First-principles data

thallium thiogallate (space group P3m1, #156)
functional: PBE+D3(BJ)
theoretical bandgap energy: 0.25 eV
lab value: TlGaS2 (C2/c): band gap 2.45 eV (direct)

GeSi$_{2}$O$_{6}$ (space group C2, #5), +1.2% [100] uniaxial strain
functional: HSE06
theoretical bandgap energy: 6.47 eV

Y$_{2}$CH$_{2}$ (space group I$\bar{4}$m2, #119)
functional: PBEsol
ΔE$_{f}$: -0.19 eV/atom

Lu$_{2}$CH$_{2}$ (space group I$\bar{4}$m2, #119)
functional: r2SCAN
m$_{e}$*: 1.49 m_e

ZnMgO$_{2}$ (space group P3m1, #156), biaxially strained by +0.8% in the (0001) plane
functional: rigid-ion Morse (force field)
volume per atom: 11.9 A^3/atom

ZnCdMg$_{2}$S$_{4}$ (space group R$\bar{3}$m, #166)
functional: PBEsol
C$_{33}$: 149.1 GPa
C$_{44}$: 41.42 GPa
Poisson's ratio (Voigt–Reuss–Hill average): 0.282
longitudinal sound velocity v$_{l}$ (polycrystalline): 5.825 km s⁻¹
transverse acoustic velocity v$_{T}$ in polycrystalline form: 3.211 km s⁻¹
Debye temperature from elastic wave velocities: 409.3 K

AlGa$_{3}$N$_{4}$ (space group Pm, #6)
functional: revTPSS
m$_{e}$*: 0.18 m_e

rock-salt ZnO (space group Fm-3m), -1% biaxial strain in the (111) plane
functional: GW (G0W0 from LDA)
theoretical bandgap energy: 2.38 eV
lab value: unstrained ZnO (phase not stated): band gap 3.2 eV (near room temperature)

HfWO5 (space group I4mm)
functional: PBEsol
remark: doubtful
reciprocal of the direction-averaged inverse hole effective mass: 1.606 m_e

IrRh2NiAl4 (space group Pmm2)
functional: PBE
remark: doubtful: it includes the strain energy of another functional's geometry
ΔE$_{f}$: -0.89 eV/atom

Al$_{2}$In (space group I4/mmm, #139), pressure: 12 GPa
functional: PBEsol
remark: without LO-TO splitting
ω$_{max}$(Γ): 338 cm⁻¹

CSiO$_{4}$ (space group Cmmm, #65)
functional: PBEsol
reciprocal of the direction-averaged inverse hole effective mass: 1.540 m_e